Calculated properties

Compound  Symmetry  Theory  Remark  net magnetic moment μ [Bohr magnetons per atom]
MnFeO2  C2/m  r²SCAN+U  -  0.00
NaLi3Fe4Mo4O20  Cm, No. 8  r²SCAN+U  -  0.00
Cu2MoO5  C2/m, No. 12  r²SCAN  -  0.00
rhombohedral NiSe  -  r²SCAN+rVV10  the magnetic order is undecided  0.00
LiYCu2As2  P-3m1, No. 164  r²SCAN+U  -  0.00
InW6O6  P-31m  r²SCAN  -  0.00
Pd3AgH4  Fm-3m  r²SCAN  -  0.00
B20 PtGa  -  r²SCAN  -  0.00
InBrF2  Cmcm, No. 63  r²SCAN+rVV10  -  0.00
LaFeSiH  Pnma, No. 62  r²SCAN  -  0.00
Sc3O5  C2/c, No. 15  r²SCAN  -  0.00
Ta2Nb2C3  C2/m  r²SCAN  -  0.00
MgZr3N4  I4/mmm  r²SCAN  -  0.00
W4Zn3  C2/m  r²SCAN  -  0.00
MnV4O5  C2/m, No. 12  HSE06  -  0.00
Sr5O4  P4/nmm, No. 129  r²SCAN  the magnetic order is undecided  0.01